An O atom (bonded to 3 Ga; 2.85 Å from the defect) at interstitial H (charge -1; as a hydroxyl; nearest metals Ga at 2.6 Å, Ga at 2.6 Å, Ga at 2.8 Å, Ga at 2.8 Å and In at 3.0 Å) in non-crystalline In-Ga oxide of metal composition In:Ga = 1:5 was studied in LAK on r2SCAN geometries (remark: such values missed their lab check; a learned potential made the glass; the structure isn't a minimum in HSE06; metals trap two of the electrons, and in HSE06 such forms are almost never as stable as charge +1; includes a lasting rearrangement of the glass), where its ¹⁷O quadrupole coupling constant (C_Q) equals 5.81 MHz. Within rev-vdW-DF2, (CH3)3CNH2* on CH3-precovered Ru(0001), 5.9 CH3 nm⁻² (cell cross-section 1.02 nm^2) (remark: this method missed its lab check on clean surfaces) is found to have an adsorbate binding energy (negative = attractive) of -0.68 eV and an adsorption energy relative to that on the clean surface (positive = destabilized) of 0.75 eV.